Simulation summary

Mg2SnGeO6 (space group #146), +1% uniaxial strain along [11-20] / revPBE+D3 / electron band mass: 0.30 m₀